Calculated properties

r2SCAN+rVV10 run on freestanding HfO2 membrane with (011) faces and 8 cation layers, derived from the polar oIII polymorph (Pca2_1), polar c axis, 2 O replaced with F (2 F per O) on each face of a 37 Å² surface cell (remark: not checked against measurements; the k-mesh can miss a band edge) finished: ionization energy at the positive polar face = 8.04 eV, ionisation potential at the negatively polarised face = 9.98 eV, Eea (positively polarised face) = 4.50 eV, electron affinity of the negative polar surface = 6.45 eV, calculated bandgap energy (counting any surface states) = 3.53 eV
r2SCAN+rVV10 run on m-Hf0.5Zr0.5O2 (111) slab in vacuum (P21/c, 2 cation layers), alternating Hf and Zr planes, 4 H2O adsorbed per 49 Å² cell on each surface (remark: not checked against measurements; sensitive to the arrangement of H; the k-mesh can miss a band edge) finished: ionisation potential referenced to the higher of the two faces' vacuum levels = 6.56 eV, ionization potential (IP) at the face with the lower vacuum level = 6.40 eV, electron affinity Eea of the termination with the higher vacuum energy = 1.88 eV, electron affinity of the surface with the lower vacuum level = 1.72 eV, calculated bandgap energy (counting any surface states) = 4.68 eV
r2SCAN+rVV10 run on a free-standing (101) film of 6 cation layers cut from rutile (P42/mnm) SnO2, with 1 × (O replaced by 2 Cl) on each face per 27 Å² cell (remark: not checked against measurements; the k-mesh can miss a band edge) finished: ionization energy averaged over both surfaces = 7.63 eV, Eea averaged over the two sides = 6.44 eV, calculated bandgap energy (counting any surface states) = 1.18 eV
one-shot HSE06 on r2SCAN+rVV10 orbitals and geometries run on free-standing wurtzite (P6_3mc) AlN(0001) slab with 3 cation layers, 2×2 lateral cell of 33 Å², positive face decorated with OH⁻ and negative face with H⁺, 3 per face per cell (remark: this method missed its lab check; sensitive to the arrangement of H; the k-mesh can miss a band edge) finished: IE from the bulk valence band edge (P⁺ face) = 6.04 eV, IP (bulk VBM, P⁻ surface) = 5.20 eV
r2SCAN+rVV10 run on antipolar o-ZrO2 (100) film (Pbca, freestanding, 6 cation layers thick), indexing cell: 10.1 × 5.3 × 5.1 Å, surface substitution: 3 O by 2 N, substitutions per face: 1 per 27 Å² cell (remark: not checked against measurements; the k-mesh can miss a band edge) finished: ionization energy averaged over both surfaces = 5.33 eV, Eea averaged over the two sides = 2.63 eV, calculated bandgap energy (counting any surface states) = 2.70 eV
r2SCAN+rVV10 run on isolated slab of 6 cation layers cut parallel to the (100) plane of β-Ga2O3 (space group C2/m), 12.2 × 3.0 × 5.8 Å cell setting, 2×1 lateral supercell, uptake of 2 HCl per 35 Å² of each surface (remark: not checked against measurements; sensitive to the arrangement of H; the k-mesh can miss a band edge) finished: ionization energy averaged over both surfaces = 7.65 eV, Eea averaged over the two sides = 4.69 eV, calculated bandgap energy (counting any surface states) = 2.96 eV
one-shot HSE06 on r2SCAN+rVV10 orbitals and geometries run on free-standing wurtzite (P6_3mc) ZnO(11-20) slab with 10 cation layers, 1 NH3(ads) per side per cell, cell area 29 Å² (remark: this method missed its lab check; sensitive to the arrangement of H; the k-mesh can miss a band edge) finished: ionisation energy from the bulk band edge (mean of both faces) = 5.37 eV
r2SCAN+rVV10 run on self-supporting (112)-cut sheet of tetragonal anatase (I41/amd) TiO2 made up of 6 layers of cations, 1 H2O(ads) per side per cell, cell area 29 Å² (remark: not checked against measurements; sensitive to the arrangement of H; the k-mesh can miss a band edge) finished: ionization energy averaged over both surfaces = 7.32 eV, Eea averaged over the two sides = 4.63 eV, calculated bandgap energy (counting any surface states) = 2.69 eV
r2SCAN+rVV10 run on free-standing (100)-cut slab of CaF₂-type CeO2 (Fm-3m) containing 3 cation planes, pristine surface (remark: the same calculation in HSE06 missed its lab check; the k-mesh can miss a band edge) finished: ionisation energy from the bulk band edge (mean of both faces) = 7.48 eV
r2SCAN+rVV10 run on a free-standing (001) film of 6 cation layers cut from polar orthorhombic (Pca21) HfO2, polar axis c, 1×2 cell, with 2 × (OH⁻ added on the positive face and H⁺ added on the negative face), doped with 1 Ti for Hf per 52 Å² cell, dopants in the middle layers (remark: not checked against measurements; sensitive to the arrangement of H; the k-mesh can miss a band edge) finished: ionization energy at the positive polar face = 6.86 eV, ionisation potential at the negatively polarised face = 5.79 eV, Eea (positively polarised face) = 3.35 eV, electron affinity of the negative polar surface = 2.28 eV, calculated bandgap energy (counting any surface states) = 3.51 eV
r2SCAN+rVV10 run on free-standing GeO2 in the rutile structure (P42/mnm, (001) slab, thickness = 7 cation layers), pristine surface (remark: the same calculation in HSE06 missed its lab check; the k-mesh can miss a band edge) finished: ionisation energy from the bulk band edge (mean of both faces) = 7.24 eV
one-shot HSE06 on r2SCAN+rVV10 orbitals and geometries run on a free-standing (001) film of 6 cation layers cut from monoclinic (P21/c) HfO2, 2×1 cell, bare, doped with 2 Al for Hf and 1 O vacancy per 53 Å² cell, dopants in the outermost cation layer (remark: not checked against measurements; the k-mesh can miss a band edge) finished: ionization energy (IE) on the side nearer the dopant atoms = 8.35 eV, ionization potential on the side away from the dopants = 7.95 eV, electron affinity χ on the dopant side = 3.17 eV, electron affinity Eea of the film face away from the dopants = 2.78 eV, calculated bandgap energy (counting any surface states) = 5.17 eV